Simulation summary

| compound | space group | case | theory | remark | result |
|---|---|---|---|---|---|
| zinc-blende SiGe | F-43m | B on Ge's site next to P on Si's site, an ordered alloy, charge 0, C3v symmetry, local vibrational mode: the 2nd highest of 5 | r2SCAN | - | fractional contribution of the defect's boron atom to the kinetic energy of the mode 0.77; kinetic energy fraction of the mode localised on the largest contributor of the 3 Si neighbours at 2.12 Å from the defect B 0.06; fraction of the mode's kinetic energy on a Si atom 2.12 Å from the defect's B atom (2nd largest fraction among 3 such atoms) 0.06; kinetic energy fraction of the mode localised on the 3rd largest contributor of the 3 Si neighbours at 2.12 Å from the defect B 0.06; fractional contribution of the defect's phosphorus atom to the kinetic energy of the mode 0.05; vibration angle of the defect's B atom from a ⟨111⟩ direction 0 ° |
| InP | - | magnesium–oxygen defect pair (Mg$_\text{In}$–O$_\text{P}$), charge 0, C3v symmetry, local vibrational mode: the 2nd highest of 4, 2-fold degenerate, in a phonon gap | r2SCAN | - | kinetic energy fraction of the mode localised on the 3rd largest contributor of the 3 P neighbours at 2.60 Å from the defect Mg 0.03; fractional contribution of the defect's magnesium atom to the kinetic energy of the mode 0.02 |
| sinoite (N$_2$OSi$_2$) | - | boron atom occupying a silicon lattice site, charge +1, C1 symmetry, local vibrational mode: the 2nd highest of 3, mostly of atoms other than the defect's B, in a phonon gap | r2SCAN | - | normalized kinetic energy distribution (KED) weight in the mode for a neighboring N atom 1.59 Å away from the defect's B 0.26; normalized kinetic energy distribution (KED) weight in the mode for a neighboring N atom 1.64 Å away from the defect's B 0.24; normalized kinetic energy distribution (KED) weight in the mode for a neighboring N atom 1.58 Å away from the defect's B 0.21; fractional contribution of the defect's boron atom to the kinetic energy of the mode 0.08 |
| 2H-MoS$_2$ | P6$_3$/mmc | oxygen–selenium defect pair (O$_\text{S}$–Se$_\text{S}$), 2H polytype, at the measured lattice, charge 0, C1 symmetry, local vibrational mode: the 4th highest of 4, mostly of atoms other than the defect's O, in a phonon gap | r2SCAN | - | kinetic energy fraction of the mode localized on the larger contributor of the 2 Mo neighbors at 2.06 Å from the defect O 0.19; lower of the kinetic energy distribution (KED) fractions for the 2 molybdenum atoms 2.06 Å from the defect's oxygen 0.13; fraction of the mode's kinetic energy on a nearby Se atom 0.12; fraction of the mode's kinetic energy on a nearby S atom 0.08; fraction of the mode's kinetic energy on a nearby Mo atom 0.07; fraction of the mode's kinetic energy on a Mo atom 2.07 Å from the defect's O atom 0.02 |
| AlAs | - | carbon–hydrogen defect pair (C$_\text{As}$–H$_\text{i}$), charge -2, C2v symmetry, local vibrational mode: the 5th highest of 14 | r2SCAN | - | fractional contribution of the defect's carbon atom to the kinetic energy of the mode 0.78; KE(Al)/KE(mode) for Al at 1.98 Å from defect C (higher ratio of 2 such atoms) 0.09; proportion of the vibrational mode's kinetic energy carried by an Al neighbour 1.98 Å away from the C of the defect (lesser share of 2 such neighbours) 0.09; fractional contribution of the defect's hydrogen atom to the kinetic energy of the mode 0.04; vibration angle of the defect's C atom from a ⟨110⟩ direction 1 ° |
| hexagonal La2O3 | P-3m1 | Al on La's site next to Hf on La's site, charge -1, C1 symmetry, local vibrational mode: the 2nd highest of 4 found about its light atoms | r2SCAN | - | fractional contribution of the defect's aluminum atom to the kinetic energy of the mode 0.44; normalized kinetic energy distribution (KED) weight in the mode for a neighboring O atom 1.79 Å away from the defect's Al 0.30; normalized kinetic energy distribution (KED) weight in the mode for a neighboring O atom 1.78 Å away from the defect's Al 0.21; inclination to the c axis of the motion of the aluminum atom in the defect 88 ° |
| romarchite (OSn) | - | hydrogen interstitial, charge +1, C1 but nearly Cs symmetry, local vibrational mode: the highest of 3, mainly a stretch of O-H | r2SCAN | the structure may be metastable in r2SCAN | fractional contribution of the defect's hydrogen atom to the kinetic energy of the mode 0.94; normalized kinetic energy distribution (KED) weight in the mode for a neighboring O atom 0.99 Å away from the defect's H 0.06; inclination to the c axis of the motion of the hydrogen atom in the defect 42 ° |
| 3C-CSi | F$\bar{4}$3m | boron–boron defect pair (B$_\text{C}$–B$_\text{Si}$), 3C polytype, charge -1, C3v symmetry, local vibrational mode: the 2nd highest of 2, 2-fold degenerate, in a phonon gap | r2SCAN | - | kinetic energy fraction of the mode localised on the largest contributor of the 3 C neighbours at 1.70 Å from the defect B 0.21; fraction of the mode's kinetic energy on a C atom 1.70 Å from the defect's B atom (2nd largest fraction among 3 such atoms) 0.20; kinetic energy fraction of the mode localised on the 3rd largest contributor of the 3 C neighbours at 1.70 Å from the defect B 0.20; mode KE fraction carried by the defect B closest to C 0.16 |
| alpha-Al$_2$O$_3$ | - | carbon–silicon defect pair (C$_\text{Al}$–Si$_\text{Al}$), charge -1, C1 symmetry, local vibrational mode: the 4th highest of 5 | r2SCAN | - | fractional contribution of the defect's carbon atom to the kinetic energy of the mode 0.46; normalized kinetic energy distribution (KED) weight in the mode for a neighboring O atom 1.42 Å away from the defect's C 0.17; normalized kinetic energy distribution (KED) weight in the mode for a neighboring O atom 1.45 Å away from the defect's C 0.13; fractional contribution of the defect's silicon atom to the kinetic energy of the mode 0.02; inclination to the c axis of the motion of the carbon atom in the defect 79 ° |
| HfO$_2$ | Pca2$_1$ | tantalum–hydrogen defect pair (Ta$_\text{Hf}$–H$_\text{i}$), charge -1, C1 symmetry, local vibrational mode: the 3rd highest of 3 | r2SCAN | - | fractional contribution of the defect's hydrogen atom to the kinetic energy of the mode 0.90; normalized kinetic energy distribution (KED) weight in the mode for a neighboring O atom 2.17 Å away from the defect's H 0.04 |
| cuprite Cu$_2$O | - | hydrogen interstitial, charge 0, D2d symmetry, local vibrational mode: the 2nd highest of 2 found about its light atoms, 2-fold degenerate | r2SCAN | may lie within the host's longitudinal optical band | fractional contribution of the defect's hydrogen atom to the kinetic energy of the mode 0.45; mode kinetic energy fraction on the larger contributor of 2 nearby O atoms 0.15; squared amplitude of the normalized mass-weighted eigenvector on a nearby O atom (smaller value of 2 such atoms) 0.12 |
| monoclinic ZrO2 | P21/c | Si on Zr's site next to interstitial F, charge -1, C1 symmetry, local vibrational mode: the 3rd highest of 4 | r2SCAN | - | normalized kinetic energy distribution (KED) weight in the mode for a neighboring O atom 1.60 Å away from the defect's Si 0.42; fractional contribution of the defect's silicon atom to the kinetic energy of the mode 0.25; normalized kinetic energy distribution (KED) weight in the mode for a neighboring O atom 1.59 Å away from the defect's Si 0.13; fractional contribution of the defect's fluorine atom to the kinetic energy of the mode 0.11; normalized kinetic energy distribution (KED) weight in the mode for a neighboring O atom 1.62 Å away from the defect's Si 0.07 |
| GaN | - | boron–nitrogen defect pair (B$_\text{Ga}$–N$_\text{i}$), charge +3, Cs symmetry, local vibrational mode: the 9th highest of 13, mostly of atoms other than the defect's N and B, in a phonon gap | r2SCAN | - | fractional contribution to the mode kinetic energy from the greater contributor of 2 nitrogen atoms 1.32 Å from the defect's nitrogen 0.30; fractional contribution to the mode kinetic energy from the lesser contributor of 2 nitrogen atoms 1.32 Å from the defect's nitrogen 0.30; normalized kinetic energy distribution (KED) weight in the mode for a neighboring N atom 1.45 Å away from the defect's B 0.23; fractional contribution of the defect's nitrogen atom to the kinetic energy of the mode 0.06 |
| β-Ga$_2$O$_3$ | C2/m | magnesium–sulfur defect pair (Mg$_\text{Ga}$–S$_\text{O}$), charge +3, at a 6-fold site of Ga and a 3-fold site of O, C1 symmetry, local vibrational mode: the 2nd highest of 2, mainly a stretch of O-S | r2SCAN | may lie within the host's longitudinal optical band | KE(O)/KE(mode) for O at 1.60 Å from defect S (higher ratio of 2 such atoms) 0.47; fractional contribution of the defect's sulfur atom to the kinetic energy of the mode 0.30; proportion of the vibrational mode's kinetic energy carried by an O neighbour 1.60 Å away from the S of the defect (lesser share of 2 such neighbours) 0.03 |
| rutile GeO2 | P42/mnm | N on O's site next to a vacancy of O, charge -1, C1 symmetry, local vibrational mode: the only one | r2SCAN | - | fractional contribution of the defect's nitrogen atom to the kinetic energy of the mode 0.82; fraction of the mode's kinetic energy on a nearby O atom 0.10; inclination to the c axis of the motion of the nitrogen atom in the defect 88 ° |
| OZn | - | magnesium–lithium defect pair (Mg$_\text{Zn}$–Li$_\text{i}$), charge +1, Cs symmetry, local vibrational mode: the 2nd highest of 5 | r2SCAN | may lie within the host's longitudinal optical band | fractional contribution of the defect's lithium atom to the kinetic energy of the mode 0.27; highest single-atom kinetic energy fraction of the mode among 3 O neighbors at 1.92 Å from the defect Li atom 0.05; fractional contribution to the mode's kinetic energy from the 2nd largest contributor of 3 oxygen atoms 1.92 Å from the defect's lithium 0.04; fraction of the mode's kinetic energy on an O atom 1.92 Å from the defect's Li (3rd largest fraction among 3 such atoms) 0.03; inclination to the c axis of the motion of the lithium atom in the defect 87 ° |
| Ge | - | sulfur–oxygen defect pair (S$_\text{Ge}$–O$_\text{i}$), at the measured lattice, charge +1, Cs symmetry, local vibrational mode: the 2nd highest of 3 | r2SCAN | the cell may be too small | fractional contribution of the defect's oxygen atom to the kinetic energy of the mode 0.59; fraction of the mode's kinetic energy on a Ge atom 1.76 Å from the defect's O atom 0.20; fraction of the mode's kinetic energy on a Ge atom 1.80 Å from the defect's O atom 0.20; vibration angle of the defect's O atom from a ⟨111⟩ direction 14 ° |
| anatase O$_2$Ti | - | vacancy–hydrogen defect pair (V$_\text{O}$–H$_\text{i}$), charge +1, C2v symmetry, local vibrational mode: the 2nd highest of 2 | r2SCAN | the H fills the vacancy | fractional contribution of the defect's hydrogen atom to the kinetic energy of the mode 0.89; KE(O)/KE(mode) for O at 2.38 Å from defect H (higher ratio of 2 such atoms) 0.03; proportion of the vibrational mode's kinetic energy carried by an O neighbour 2.38 Å away from the H of the defect (lesser share of 2 such neighbours) 0.02; inclination to the c axis of the motion of the hydrogen atom in the defect 1 ° |
| c-In$_2$O$_3$ | - | nitrogen–titanium defect pair (N$_\text{O}$–Ti$_\text{In}$), charge +3, C1 symmetry, local vibrational mode: the highest of 2 found about its light atoms, mainly a stretch of O-N | r2SCAN | - | fractional contribution of the defect's nitrogen atom to the kinetic energy of the mode 0.53; normalized kinetic energy distribution (KED) weight in the mode for a neighboring O atom 1.36 Å away from the defect's N 0.46; vibration angle of the defect's N atom from a ⟨110⟩ direction 3 ° |
| tungstenite (S$_2$W) | P6$_3$/mmc | vacancy–hydrogen defect pair (V$_\text{W}$–H$_\text{i}$), 2H polytype, at the measured lattice, charge 0, Cs symmetry, local vibrational mode: the 3rd highest of 3, a bend or wag of H across its bond to S | r2SCAN | - | fractional contribution of the defect's hydrogen atom to the kinetic energy of the mode 0.95; normalized kinetic energy distribution (KED) weight in the mode for a neighboring S atom 1.35 Å away from the defect's H 0.05; inclination to the c axis of the motion of the hydrogen atom in the defect 89 ° |
| wurtzite AlN | P63mc | B on Al's site next to a vacancy of Al, charge -3, C1 symmetry, local vibrational mode: the only one, mainly a stretch of N-B | r2SCAN | the structure may be metastable in r2SCAN | normalized kinetic energy distribution (KED) weight in the mode for a neighboring N atom 1.50 Å away from the defect's B 0.42; fractional contribution of the defect's boron atom to the kinetic energy of the mode 0.40; inclination to the c axis of the motion of the boron atom in the defect 66 ° |
| CdTe | - | hydrogen–hydrogen defect pair (H$_\text{i}$–H$_\text{i}$), charge 0, D2d symmetry, local vibrational mode: the 5th highest of 5, a hindered rotation of H2, far from harmonic, degenerate | r2SCAN | - | mode kinetic energy fraction on the second of the defect's two H atoms 0.62; proportion of the vibrational mode's kinetic energy carried by one atom of the defect's hydrogen pair 0.17; angular deviation from ⟨110⟩ of the motion of the other atom of the defect's hydrogen pair 4 ° |
| AsGa | - | zinc–hydrogen defect pair (Zn$_\text{Ga}$–H$_\text{i}$), charge 0, C3v symmetry, local vibrational mode: the highest of 2, mainly a stretch of As-H | r2SCAN | - | fractional contribution of the defect's hydrogen atom to the kinetic energy of the mode 0.99; vibration angle of the defect's H atom from a ⟨111⟩ direction 0 ° |
| cubic O$_3$Y$_2$ | Ia$\bar{3}$ | aluminum–zirconium defect pair (Al$_\text{Y}$–Zr$_\text{Y}$), charge +1, C1 symmetry, local vibrational mode: the 2nd highest of 2 found about its light atoms, mostly of atoms other than the defect's Al | r2SCAN | the structure may be metastable in r2SCAN | normalized kinetic energy distribution (KED) weight in the mode for a neighboring O atom 1.82 Å away from the defect's Al 0.50; normalized kinetic energy distribution (KED) weight in the mode for a neighboring O atom 1.81 Å away from the defect's Al 0.15; fractional contribution of the defect's aluminum atom to the kinetic energy of the mode 0.10; normalized kinetic energy distribution (KED) weight in the mode for a neighboring O atom 1.91 Å away from the defect's Al 0.09 |
| MgO | - | boron–fluorine defect pair (B$_\text{Mg}$–F$_\text{O}$), charge +2, Cs symmetry, local vibrational mode: the 2nd highest of 4 | r2SCAN | - | fractional contribution of the defect's boron atom to the kinetic energy of the mode 0.74; KE(O)/KE(mode) for O at 1.41 Å from defect B (higher ratio of 2 such atoms) 0.11; proportion of the vibrational mode's kinetic energy carried by an O neighbour 1.41 Å away from the B of the defect (lesser share of 2 such neighbours) 0.11; vibration angle of the defect's B atom from a ⟨110⟩ direction 1 ° |
| GaP | - | silicon–tellurium defect pair (Si$_\text{Ga}$–Te$_\text{P}$), charge 0, C3v symmetry, local vibrational mode: the highest of 3, 2-fold degenerate | r2SCAN | - | fractional contribution of the defect's silicon atom to the kinetic energy of the mode 0.48; kinetic energy fraction of the mode localised on the largest contributor of the 3 P neighbours at 2.29 Å from the defect Si 0.16; fraction of the mode's kinetic energy on a P atom 2.29 Å from the defect's Si atom (2nd largest fraction among 3 such atoms) 0.16; kinetic energy fraction of the mode localised on the 3rd largest contributor of the 3 P neighbours at 2.29 Å from the defect Si 0.16 |
| Si | - | selenium–chlorine defect pair (Se$_\text{Si}$–Cl$_\text{i}$), charge 0, Cs symmetry, local vibrational mode: the only one, mainly a stretch of Si-Cl | r2SCAN | - | fractional contribution of the defect's chlorine atom to the kinetic energy of the mode 0.45; fraction of the mode's kinetic energy on a Si atom 2.05 Å from the defect's Cl atom 0.43; vibration angle of the defect's Cl atom from a ⟨111⟩ direction 7 ° |
| 2H-Se$_2$W | - | nitrogen–nitrogen defect pair (N$_\text{Se}$–N$_\text{Se}$), 2H polytype, at the measured lattice, charge 0, Cs symmetry, local vibrational mode: the 7th highest of 8, mostly of atoms other than the defect's N and N, in a phonon gap | r2SCAN | - | kinetic energy fraction of the mode localized on the larger contributor of the 2 W neighbors at 2.00 Å from the defect N 0.12; lower of the kinetic energy distribution (KED) fractions for the 2 tungsten atoms 2.00 Å from the defect's nitrogen 0.11; kinetic energy fraction of the mode localised on the largest contributor of the 3 W neighbours at 2.02 Å from the defect N 0.10; mode kinetic energy fraction on the larger contributor of 2 nearby Se atoms 0.09; squared amplitude of the normalized mass-weighted eigenvector on a nearby Se atom (smaller value of 2 such atoms) 0.08; fraction of the mode's kinetic energy on a W atom 2.02 Å from the defect's N atom (2nd largest fraction among 3 such atoms) 0.06 |
| GaSb | - | hydrogen–hydrogen defect pair (H$_\text{i}$–H$_\text{i}$), charge 0, C1 but nearly Cs symmetry, local vibrational mode: the 3rd highest of 4, mainly a rattling of the whole H2 molecule | r2SCAN | - | mode kinetic energy fraction on the second of the defect's two H atoms 0.58; proportion of the vibrational mode's kinetic energy carried by one atom of the defect's hydrogen pair 0.41; angular deviation from ⟨110⟩ of the motion of the other atom of the defect's hydrogen pair 6 ° |